Mn5Te8 (C2/m) by HSE → computed band gap 0.00 eV
C16H14CuO6 (P21/c) by HSE → computed band gap 3.52 eV
β-VO(SO<sub>4</sub>) by HSE → computed band gap 3.38 eV
antifluorite K<sub>2</sub>ReCl<sub>6</sub> (Fm-3m, cubic) by GW (G0W0 from r²SCAN) → computed band gap 3.43 eV